Relaxed structures from a DFT study of these cases:
- N on O's site with added H near the interface of amorphous Al2O3 on amorphous In3GaZn2O8
- N on O's site near the interface of amorphous Al2O3 on amorphous In3GaZn2O8

They can include metastable forms and reference structures, such as a clean host or a free molecule. Learned potentials proposed many of the starting structures, and made any amorphous part.

A periodic cell (Al52Ga10HIn30NO157Zn20, charge +4, net moment 2 μB), relaxed in r2SCAN:
271
Lattice="11 0 0 0 11 0 0 0 26.1985" pbc="T T T"
O 0.273 10.055 0.246
O 7.533 9.478 0.287
In 8.235 3.458 0.479
Zn 3.522 0.389 0.741
In 2.583 3.8 0.662
O 5.577 7.197 0.674
Zn 6.838 0.209 0.807
O 9.248 5.108 1.104
Ga 5.772 5.311 1.054
In 3.489 7.493 1.085
In 9.382 9.103 1.122
O 6.003 3.179 1.192
O 1.326 7.727 1.158
O 3.893 5.26 1.427
In 0.096 6.031 1.387
Zn 0.072 2.475 1.635
O 3.28 9.716 1.737
O 9.218 2.231 1.842
O 3.326 2.06 1.925
Zn 1.345 9.693 1.942
O 1.085 4.018 2.288
O 9.489 7.467 2.439
O 5.889 0.117 2.518
O 0.886 0.835 2.604
O 8.92 10.475 2.729
O 6.563 5.651 2.817
Zn 8.507 5.701 2.779
In 5.375 2.138 2.858
O 4.011 7.328 3.168
Zn 4.21 5.262 3.395
Ga 2.378 1.56 3.47
In 4.402 9.55 3.508
Ga 10.41 0.125 3.577
O 0.299 9.441 3.633
Zn 9.006 2.678 3.685
O 0.635 6.529 3.682
O 7.237 1.97 3.997
Ga 10.252 7.753 4.132
O 4.756 3.592 4.239
O 9.586 4.483 4.153
O 3.622 0.446 4.309
In 0.755 4.482 4.348
Zn 2.401 7.2 4.287
O 6.206 8.999 4.335
In 7.381 10.732 4.261
In 6.473 6.95 4.569
O 10.151 1.44 4.832
O 1.832 2.617 4.91
O 2.697 5.37 4.864
O 8.586 7.123 5.054
O 3.097 8.789 5.253
Zn 1.313 9.488 5.293
In 6.558 2.775 5.766
O 6.926 4.885 5.767
O 8.858 10.188 5.824
O 10.935 8.108 5.9
Zn 4.43 0.503 6.05
In 3.396 3.855 5.973
O 6.442 0.529 6.112
In 9.006 5.02 6.107
O 5.361 7.015 6.368
Zn 1.369 1.618 6.576
O 4.673 2.388 6.648
O 0.219 4.75 6.64
O 1.024 10.718 6.717
In 9.539 0.901 6.813
O 8.472 2.875 6.88
In 8.893 8.403 6.928
Zn 0.466 6.636 7.028
In 4.072 8.369 7.149
Zn 5.948 5.476 7.332
O 2.282 3.044 7.642
O 9.397 6.426 7.645
O 4.341 10.418 7.694
O 1.965 7.785 7.796
Ga 0.984 9.426 8.044
In 6.553 10.864 8.128
O 0.035 1.739 8.154
O 4.288 4.818 8.16
O 7.219 8.839 8.202
In 0.508 3.761 8.584
O 10.292 8.966 8.588
O 8.532 0.611 8.732
In 4.137 2.688 8.661
In 7.955 2.826 8.932
O 6.052 1.864 8.982
O 6.957 4.789 8.956
Zn 8.618 5.747 9.254
O 4.346 8.22 9.457
Zn 1.093 0.902 9.639
Zn 2.481 7.392 9.646
O 1.731 10.04 9.603
O 9.679 4.074 9.709
In 3.819 10.337 9.883
O 2.995 1.416 9.997
In 5.074 5.25 10.066
Ga 10.256 8.137 10.242
In 6.725 8.436 10.184
O 5.964 10.487 10.257
O 8.624 7.257 10.444
O 0.699 7.037 10.516
O 1.436 3.891 10.593
In 9.145 0.303 10.769
O 4.563 3.375 10.772
Zn 6.03 1.753 10.952
O 8.043 2.095 11.021
O 3.298 6.228 11.028
O 10.94 1.395 11.164
O 6.169 6.542 11.208
Ga 2.864 2.876 11.312
O 9.871 9.491 11.429
In 9.602 3.319 11.716
In 1.443 5.604 11.863
In 4.519 7.689 11.997
O 3.64 9.675 12.011
Zn 8.041 6.476 12.178
O 6.296 8.769 12.439
O 5.414 1.328 12.673
N 2.384 1.572 12.75
O 8.439 4.698 12.79
Zn 5.496 10.469 12.814
Ga 0.285 1.093 13.042
O 2.836 4.241 12.969
O 9.548 0.324 13.171
O 10.803 2.88 13.443
Ga 9.803 9.296 13.351
O 8.662 7.76 13.478
In 2.252 9.371 13.457
O 0.466 8.324 13.6
H 2.433 3.718 13.677
O 0.31 5.589 13.652
O 2.989 1.64 13.815
O 3.671 7.209 13.803
Zn 4.292 5.24 13.923
O 5.803 4.058 13.973
Ga 5.878 2.205 14.181
O 1.041 10.914 14.309
Al 7.636 4.263 14.35
O 7.709 2.439 14.504
In 7.041 8.45 14.529
Al 10.749 4.193 14.6
O 6.264 10.359 14.67
Al 0.495 6.983 14.757
O 9.239 9.756 15.119
In 8.97 0.891 15.21
O 7.191 5.731 15.393
O 2.901 9.294 15.441
O 9.233 4.434 15.452
Al 3.576 7.575 15.721
O 1.893 6.73 15.753
O 5.24 1.584 15.853
O 4.04 5.697 15.865
O 10.192 7.114 15.932
O 5.561 7.662 15.907
O 0.782 4.219 16.024
Al 1.651 10.454 16.02
Al 6.018 0.02 16.263
O 2.966 3.365 16.314
Al 8.702 6.187 16.291
Al 2.389 5.088 16.421
Al 5.696 5.809 16.442
O 10.353 2.128 16.451
Al 9.74 8.788 16.497
O 1.952 0.991 16.747
Al 1.271 2.577 16.675
O 7.691 0.305 16.817
O 8.096 8.017 16.752
O 0.295 9.619 16.866
Al 4.483 2.78 16.952
Al 9.422 3.502 17.214
O 5.636 4.12 17.223
O 5.406 9.771 17.352
Al 6.455 8.21 17.496
O 8.712 5.143 17.747
O 3.664 7.704 17.713
O 7.856 2.808 17.814
O 6.422 6.361 18.025
Al 7.076 4.382 18.228
O 2.235 5.277 18.196
O 2.573 10.197 18.189
Al 4.022 9.31 18.34
Al 7.766 1.149 18.363
O 4.122 1.906 18.424
O 1.353 2.611 18.55
Al 0.828 9.6 18.601
Al 2.473 1.008 18.668
Al 2.568 6.885 18.846
O 10.166 3.481 18.961
O 1.22 7.959 19.094
O 10.064 9.098 19.131
O 6.342 0.553 19.178
Al 1.045 4.356 19.21
O 6.725 8.534 19.233
O 9.251 0.858 19.287
O 0.759 0.241 19.411
Al 10.788 1.834 19.425
O 10.96 5.731 19.441
Al 7.101 6.814 19.731
Al 9.312 5.037 19.841
O 7.373 4.703 19.937
Al 10.566 7.44 19.871
Al 4.957 1.518 19.998
O 8.826 6.817 19.972
O 4.433 9.316 20.12
Al 9.382 10.32 20.204
Al 6.276 9.972 20.312
O 3.201 0.875 20.415
O 3.347 6.702 20.421
O 1.833 4.244 20.852
O 5.835 6.386 20.902
O 5.798 2.812 20.979
O 7.891 10.211 21.046
O 0.408 1.932 21.123
Al 4.724 7.753 21.259
Al 0.924 0.203 21.373
O 5.44 0.346 21.386
Al 6.037 4.624 21.37
O 9.739 4.624 21.541
O 1.992 9.776 21.471
Al 3.699 10.458 21.478
Al 2.879 5.492 21.619
O 0.027 7.461 21.583
O 10.371 10.408 21.629
O 6.079 8.791 21.934
Al 1.302 3.06 22.084
O 4.282 4.588 22.233
Al 6.43 1.655 22.324
Al 1.591 8.146 22.358
Al 10.98 5.761 22.456
O 3.528 8.19 22.55
Al 7.471 9.574 22.65
O 8.097 2.288 22.682
O 1.756 6.279 22.716
Al 8.749 4.103 22.947
O 7.098 4.845 22.852
O 2.693 2.426 23.026
O 0.944 0.441 23.299
O 0.515 4.022 23.282
O 3.872 10.868 23.297
O 8.923 8.928 23.444
Al 10.401 10.038 23.355
O 6.919 0.079 23.535
Al 4.078 3.404 23.545
O 5.517 2.377 23.708
O 9.71 5.891 23.709
Al 2.547 0.843 23.848
O 0.672 8.825 23.84
O 4.931 6.41 24.16
Al 4.076 7.889 24.197
Al 8.518 1.556 24.268
Al 6.498 5.759 24.265
Al 5.319 10.791 24.342
Al 9.191 7.4 24.395
O 9.792 0.334 24.533
O 9.269 3.361 24.601
O 7.497 7.134 24.834
O 5.322 9.085 24.81
Al 0.012 3.824 24.947
O 3.976 3.388 25.333
O 2.751 8.053 25.334
Al 0.423 0.594 25.406
O 2.234 0.583 25.523
Al 5.652 2.579 25.615
O 6.582 4.614 25.624
Al 0.954 8.402 25.607
O 7.425 1.764 25.677
O 5.129 0.749 25.844
O 10.212 7.738 25.804
Al 6.507 8.227 25.825
O 0.354 2.314 25.876
O 0.98 4.924 25.945

A periodic cell (Al52Ga10HIn30NO157Zn20, charge +4, net moment 2 μB), relaxed in r2SCAN:
271
Lattice="11 0 0 0 11 0 0 0 26.1985" pbc="T T T"
O 7.54 9.485 0.274
O 0.248 10.048 0.305
In 8.221 3.458 0.49
Zn 3.493 0.399 0.722
In 2.592 3.817 0.659
O 5.587 7.214 0.662
Zn 6.834 0.205 0.806
Ga 5.782 5.332 1.045
O 9.27 5.092 1.109
In 3.505 7.507 1.09
In 9.374 9.098 1.127
O 6.001 3.164 1.177
O 1.34 7.725 1.156
O 3.907 5.271 1.43
In 0.106 6.037 1.389
Zn 0.057 2.548 1.69
O 3.272 9.732 1.736
O 3.31 2.071 1.912
O 9.212 2.232 1.852
Zn 1.347 9.657 1.973
O 1.101 4.071 2.298
O 9.508 7.462 2.427
O 5.882 0.121 2.509
O 0.876 0.875 2.611
O 8.912 10.478 2.734
In 5.361 2.138 2.85
O 6.57 5.656 2.8
Zn 8.514 5.704 2.775
O 4.031 7.349 3.172
Zn 4.211 5.257 3.399
Ga 2.372 1.586 3.477
In 4.402 9.582 3.507
Ga 10.402 0.148 3.57
O 0.292 9.463 3.636
Zn 8.996 2.691 3.698
O 0.65 6.561 3.702
O 7.226 1.977 3.988
O 9.591 4.497 4.144
Ga 10.249 7.768 4.129
O 4.758 3.584 4.25
O 3.642 0.489 4.303
Zn 2.424 7.221 4.302
O 6.2 9.028 4.34
In 7.377 10.755 4.269
In 0.764 4.516 4.365
In 6.454 6.975 4.54
O 10.148 1.461 4.834
O 1.835 2.646 4.921
O 2.72 5.383 4.855
O 8.572 7.143 5.022
O 3.087 8.833 5.251
Zn 1.293 9.505 5.309
In 6.53 2.803 5.743
O 6.913 4.912 5.741
O 8.854 10.223 5.817
O 10.907 8.143 5.895
In 3.399 3.893 6.014
Zn 4.427 0.543 6.058
O 6.438 0.557 6.13
In 8.989 5.053 6.084
O 5.308 7.027 6.314
Zn 1.35 1.641 6.576
O 0.219 4.8 6.613
O 4.67 2.415 6.684
O 0.989 10.75 6.718
In 9.523 0.93 6.818
O 8.445 2.897 6.855
In 8.878 8.438 6.91
Zn 0.448 6.686 7.038
In 4.071 8.413 7.144
Zn 5.908 5.506 7.289
O 9.379 6.464 7.611
O 2.258 3.056 7.656
O 4.325 10.486 7.718
O 1.927 7.838 7.798
O 4.242 4.822 8.106
O 7.187 8.841 8.149
Ga 0.957 9.476 8.062
O 0.011 1.77 8.172
In 6.534 10.879 8.155
In 0.488 3.809 8.543
O 10.27 8.991 8.599
O 8.502 0.643 8.737
In 4.101 2.685 8.7
In 7.9 2.851 8.894
O 6.896 4.827 8.917
O 6.015 1.865 9.066
Zn 8.54 5.814 9.195
O 4.358 8.227 9.332
O 9.615 4.142 9.541
O 1.728 10.096 9.607
Zn 1.082 0.961 9.666
Zn 2.454 7.503 9.662
In 3.822 10.357 9.908
In 5.002 5.324 10.005
O 2.947 1.496 10.081
In 6.646 8.374 10.113
Ga 10.234 8.173 10.263
O 5.996 10.4 10.29
O 8.6 7.276 10.435
O 0.705 7.122 10.593
O 1.203 3.942 10.667
In 9.069 0.341 10.792
O 4.514 3.456 10.77
Zn 6.028 2.03 11.034
O 8.082 2.201 11.015
O 3.315 6.324 10.971
O 10.888 1.443 11.206
O 6.157 6.534 11.196
Ga 2.776 3.019 11.402
O 9.829 9.534 11.441
In 9.751 3.442 11.507
In 1.536 5.717 11.957
O 3.687 9.656 11.968
Zn 8.05 6.48 12.178
In 4.544 7.595 12.164
O 6.288 8.684 12.552
O 5.559 1.288 12.678
Zn 5.561 10.431 12.671
N 2.287 1.594 12.778
O 8.504 4.672 12.751
O 2.719 4.228 12.882
Ga 0.321 1 13.03
O 9.599 0.279 13.263
Ga 9.829 9.266 13.378
O 8.696 7.735 13.491
In 2.328 9.359 13.489
O 10.528 2.83 13.577
O 3.053 1.522 13.732
O 0.311 5.643 13.703
O 0.479 8.362 13.652
H 9.586 2.571 13.828
O 3.343 7.44 13.781
O 5.906 3.829 14.054
Zn 4.114 4.445 14.081
Ga 6.125 1.979 14.242
Al 7.695 4.229 14.327
O 1.077 10.905 14.35
O 7.964 2.371 14.485
In 7.105 8.49 14.565
Al 10.808 4.283 14.654
O 6.388 10.447 14.668
Al 0.52 7.036 14.818
O 9.255 9.661 15.19
O 7.215 5.698 15.347
In 9.08 0.742 15.361
O 9.269 4.432 15.466
O 2.957 9.338 15.519
O 4.047 5.662 15.683
Al 3.557 7.581 15.669
O 5.348 1.543 15.912
O 1.893 6.742 15.852
O 5.553 7.637 15.855
O 10.215 7.096 16.007
Al 1.688 10.456 16.036
O 0.828 4.2 16.056
O 3.031 3.351 16.267
Al 5.691 5.787 16.344
Al 8.703 6.175 16.289
Al 6.078 10.966 16.308
Al 2.429 5.086 16.415
O 10.391 2.103 16.496
Al 9.757 8.751 16.629
Al 1.312 2.565 16.685
O 2.003 0.988 16.771
O 8.079 7.97 16.761
O 7.741 0.235 16.902
O 0.328 9.627 16.867
Al 4.524 2.74 16.955
Al 9.419 3.479 17.225
O 5.628 4.118 17.175
O 5.43 9.717 17.349
Al 6.432 8.143 17.494
O 8.707 5.122 17.74
O 3.711 7.658 17.716
O 7.835 2.792 17.801
O 6.407 6.316 17.986
Al 7.056 4.391 18.198
O 2.296 5.239 18.2
O 2.605 10.18 18.219
Al 4.042 9.272 18.335
Al 7.759 1.149 18.405
O 4.131 1.909 18.442
O 1.373 2.61 18.549
Al 0.871 9.581 18.588
Al 2.493 0.994 18.673
Al 2.594 6.86 18.84
O 10.151 3.453 18.954
O 10.048 9.06 19.03
O 1.229 7.928 19.066
O 6.325 0.53 19.179
Al 1.085 4.338 19.209
O 6.721 8.484 19.229
O 9.255 0.842 19.291
O 0.763 0.228 19.373
Al 10.789 1.821 19.405
O 10.976 5.696 19.406
Al 7.106 6.77 19.722
Al 9.32 5.006 19.819
Al 10.581 7.402 19.837
O 7.364 4.693 19.917
O 8.84 6.79 19.944
Al 4.957 1.496 20.018
O 4.451 9.29 20.118
Al 9.386 10.278 20.159
Al 6.278 9.934 20.311
O 3.193 0.856 20.429
O 3.347 6.687 20.432
O 1.834 4.23 20.864
O 5.838 6.36 20.899
O 5.814 2.787 20.989
O 7.902 10.184 21.018
O 0.413 1.92 21.086
Al 0.949 0.177 21.307
Al 4.739 7.733 21.262
O 5.441 0.319 21.392
Al 6.041 4.601 21.373
O 1.999 9.723 21.403
O 9.742 4.615 21.527
O 0.042 7.434 21.549
Al 3.698 10.42 21.479
Al 2.885 5.474 21.629
O 10.395 10.356 21.564
O 6.104 8.767 21.933
Al 1.288 3.031 22.083
O 4.287 4.564 22.237
Al 6.447 1.628 22.335
Al 1.6 8.131 22.335
Al 10.986 5.749 22.445
O 3.542 8.192 22.546
Al 7.497 9.567 22.639
O 8.113 2.28 22.691
O 1.762 6.269 22.721
Al 8.762 4.104 22.945
O 7.107 4.833 22.852
O 2.679 2.416 23.042
O 0.959 0.407 23.165
O 0.501 4.001 23.281
Al 10.468 10.081 23.32
O 3.853 10.855 23.294
O 8.966 8.963 23.436
O 6.92 0.065 23.521
Al 4.076 3.377 23.546
O 5.518 2.352 23.711
O 9.714 5.9 23.692
Al 2.502 0.813 23.823
O 0.697 8.826 23.83
O 4.945 6.412 24.148
Al 4.083 7.887 24.194
Al 8.553 1.577 24.281
Al 6.515 5.767 24.258
Al 5.312 10.79 24.324
Al 9.213 7.423 24.373
O 9.852 0.367 24.538
O 9.275 3.367 24.612
O 7.512 7.158 24.803
O 5.322 9.088 24.802
Al 0.018 3.829 24.957
O 3.985 3.383 25.333
O 2.762 8.05 25.337
O 2.178 0.55 25.499
Al 0.383 0.605 25.554
Al 5.645 2.551 25.615
O 6.608 4.645 25.636
Al 0.964 8.393 25.6
O 7.432 1.753 25.673
O 5.114 0.737 25.837
O 10.226 7.74 25.794
Al 6.516 8.237 25.805
O 0.353 2.339 25.93
O 0.995 4.936 25.936

A periodic cell (Al52Ga10HIn30NO157Zn20, charge +4, net moment 2 μB), relaxed in r2SCAN:
271
Lattice="11 0 0 0 11 0 0 0 26.1985" pbc="T T T"
O 7.534 9.49 0.27
O 0.233 10.043 0.313
In 8.211 3.462 0.49
Zn 3.481 0.391 0.709
In 2.592 3.816 0.657
O 5.585 7.229 0.669
Zn 6.824 0.206 0.804
Ga 5.782 5.348 1.047
O 9.272 5.085 1.124
In 3.494 7.506 1.077
In 9.36 9.081 1.13
O 5.998 3.162 1.167
O 1.326 7.722 1.151
O 3.905 5.278 1.413
In 0.106 6.03 1.395
Zn 0.046 2.561 1.689
O 3.265 9.728 1.73
O 3.308 2.061 1.899
O 9.203 2.231 1.851
Zn 1.341 9.641 1.975
O 1.099 4.075 2.299
O 5.88 0.119 2.515
O 9.493 7.46 2.451
O 0.866 0.869 2.587
O 8.908 10.464 2.736
In 5.365 2.142 2.846
O 6.567 5.663 2.811
Zn 8.511 5.696 2.784
O 3.997 7.346 3.163
Zn 4.2 5.279 3.385
Ga 2.365 1.57 3.455
In 4.401 9.564 3.499
Ga 10.404 0.14 3.552
Zn 8.992 2.685 3.7
O 0.638 6.556 3.707
O 0.296 9.457 3.652
O 7.222 1.979 3.991
O 4.734 3.6 4.208
O 9.584 4.489 4.163
Ga 10.244 7.763 4.153
O 3.61 0.459 4.298
Zn 2.407 7.221 4.31
O 6.202 8.998 4.324
In 7.379 10.733 4.267
In 0.753 4.513 4.37
In 6.473 6.953 4.58
O 10.132 1.432 4.824
O 1.815 2.627 4.895
O 2.704 5.388 4.872
O 8.583 7.13 5.07
O 3.101 8.815 5.27
Zn 1.307 9.496 5.319
In 6.563 2.775 5.771
O 6.912 4.891 5.77
In 3.392 3.848 5.949
O 10.925 8.126 5.919
O 8.833 10.188 5.857
Zn 4.42 0.517 6.04
O 6.427 0.526 6.094
In 8.994 5.035 6.117
O 5.367 7.033 6.382
Zn 1.368 1.625 6.578
O 4.674 2.401 6.632
O 0.217 4.781 6.641
O 0.989 10.732 6.733
In 9.557 0.901 6.815
O 8.479 2.881 6.865
In 8.892 8.413 6.963
Zn 0.466 6.664 7.053
In 4.088 8.402 7.166
Zn 5.924 5.475 7.34
O 2.281 3.043 7.615
O 9.388 6.434 7.662
O 4.347 10.467 7.711
O 1.966 7.817 7.82
Ga 0.978 9.451 8.08
In 6.554 10.877 8.118
O 0.031 1.766 8.16
O 4.287 4.806 8.194
O 7.214 8.87 8.247
In 0.508 3.791 8.573
O 10.293 8.966 8.621
O 8.534 0.623 8.726
In 4.123 2.681 8.655
O 6.063 1.869 8.908
In 7.969 2.832 8.921
O 6.958 4.788 8.951
Zn 8.608 5.754 9.277
O 4.393 8.28 9.414
O 1.729 10.091 9.621
Zn 1.099 0.96 9.663
O 9.648 4.062 9.705
Zn 2.511 7.416 9.657
In 3.813 10.357 9.908
O 2.988 1.47 10.033
In 5.095 5.209 10.098
In 6.667 8.422 10.2
Ga 10.262 8.133 10.283
O 5.97 10.562 10.363
O 1.421 3.989 10.508
O 8.619 7.262 10.462
O 0.741 7.092 10.586
In 9.148 0.286 10.75
O 4.629 3.307 10.799
Zn 6.052 1.72 10.878
O 8.017 2.062 11.043
O 3.356 6.271 10.981
O 10.903 1.423 11.17
O 6.177 6.516 11.23
Ga 2.828 3.038 11.325
O 9.856 9.495 11.45
In 9.592 3.317 11.712
In 1.522 5.656 11.933
O 3.716 9.71 12.018
In 4.543 7.58 12.145
Zn 8.05 6.492 12.206
O 6.337 8.676 12.488
N 2.336 1.561 12.686
O 5.486 1.313 12.758
O 2.753 4.202 12.836
O 8.403 4.681 12.779
Zn 5.508 10.35 12.781
H 4.52 1.46 12.878
Ga 0.287 1.117 13.047
O 9.588 0.29 13.228
O 10.771 2.889 13.447
Ga 9.832 9.302 13.388
O 8.708 7.749 13.511
In 2.301 9.365 13.483
O 3.112 1.523 13.648
O 0.306 5.653 13.692
O 0.467 8.386 13.673
O 3.368 7.47 13.78
O 5.85 3.869 14.101
Zn 4.053 4.492 14.111
O 1.08 10.964 14.315
Ga 6.098 2.069 14.39
Al 7.692 4.236 14.364
O 7.875 2.39 14.541
Al 10.813 4.218 14.586
In 7.131 8.488 14.591
O 6.29 10.415 14.652
Al 0.494 7.031 14.81
O 9.226 9.714 15.188
In 9.105 0.833 15.288
O 9.279 4.439 15.448
O 7.211 5.708 15.367
O 2.943 9.368 15.509
O 4.025 5.689 15.7
Al 3.543 7.606 15.669
O 1.878 6.768 15.839
O 5.262 1.521 15.948
O 5.547 7.649 15.851
O 0.805 4.221 16.044
O 10.204 7.135 16.013
Al 1.672 10.499 16.001
O 3.015 3.38 16.255
Al 5.677 5.799 16.345
Al 8.714 6.187 16.28
Al 6.053 10.959 16.307
Al 2.391 5.112 16.412
O 10.393 2.118 16.493
Al 9.744 8.795 16.625
Al 1.296 2.586 16.67
O 8.061 7.998 16.747
O 7.718 0.284 16.835
O 2.006 1.014 16.763
O 0.324 9.664 16.844
Al 4.484 2.77 16.982
Al 9.426 3.508 17.202
O 5.617 4.124 17.173
O 5.422 9.718 17.355
Al 6.421 8.146 17.496
O 8.706 5.144 17.734
O 3.695 7.675 17.711
O 7.838 2.816 17.781
O 6.394 6.324 17.986
Al 7.056 4.406 18.189
O 2.28 5.255 18.196
O 2.603 10.203 18.224
Al 4.028 9.284 18.336
Al 7.748 1.164 18.362
O 4.106 1.944 18.466
O 1.362 2.624 18.539
Al 0.867 9.6 18.561
Al 2.477 1.012 18.672
Al 2.579 6.874 18.837
O 10.146 3.473 18.944
O 10.031 9.075 18.993
O 1.216 7.949 19.053
O 6.317 0.549 19.157
Al 1.069 4.348 19.205
O 6.714 8.491 19.228
O 9.24 0.852 19.258
O 0.749 0.241 19.357
Al 10.773 1.835 19.388
O 10.969 5.713 19.404
Al 7.098 6.777 19.723
Al 9.314 5.021 19.811
Al 10.571 7.419 19.823
O 7.357 4.707 19.91
O 8.832 6.805 19.94
Al 4.95 1.51 20.019
O 4.444 9.3 20.115
Al 9.376 10.293 20.135
Al 6.271 9.948 20.3
O 3.175 0.866 20.434
O 3.336 6.698 20.426
O 1.823 4.238 20.858
O 5.828 6.367 20.9
O 5.811 2.797 20.991
O 7.895 10.2 21.004
O 0.398 1.931 21.069
Al 0.945 0.186 21.284
Al 4.732 7.743 21.258
O 5.436 0.329 21.379
Al 6.034 4.609 21.373
O 1.992 9.725 21.391
O 9.733 4.626 21.519
O 0.034 7.448 21.538
Al 3.686 10.429 21.471
O 10.389 10.362 21.54
Al 2.875 5.481 21.622
O 6.099 8.777 21.926
Al 1.274 3.036 22.075
O 4.277 4.572 22.235
Al 6.446 1.635 22.333
Al 1.59 8.139 22.326
Al 10.975 5.761 22.432
O 3.535 8.196 22.543
Al 7.494 9.578 22.625
O 8.111 2.29 22.692
O 1.749 6.277 22.713
Al 8.759 4.12 22.945
O 7.099 4.841 22.853
O 2.666 2.425 23.041
O 0.951 0.414 23.135
O 0.486 4.006 23.274
Al 10.468 10.097 23.301
O 3.843 10.864 23.285
O 8.963 8.979 23.423
O 6.909 0.07 23.51
Al 4.068 3.381 23.541
O 5.511 2.356 23.707
O 9.7 5.912 23.678
Al 2.486 0.817 23.812
O 0.688 8.835 23.823
O 4.935 6.415 24.158
Al 4.071 7.89 24.191
Al 8.557 1.591 24.28
Al 6.509 5.777 24.259
Al 5.303 10.793 24.313
Al 9.204 7.438 24.36
O 9.855 0.377 24.532
O 9.271 3.378 24.615
O 7.502 7.175 24.791
O 5.307 9.093 24.798
Al 0.017 3.829 24.954
O 3.981 3.382 25.329
O 2.747 8.053 25.331
O 2.161 0.54 25.487
Al 0.369 0.603 25.571
Al 5.636 2.543 25.611
O 6.616 4.669 25.646
Al 0.949 8.396 25.594
O 7.427 1.755 25.666
O 5.106 0.733 25.832
O 10.211 7.742 25.788
Al 6.505 8.247 25.799
O 0.348 2.34 25.933
O 0.993 4.935 25.936
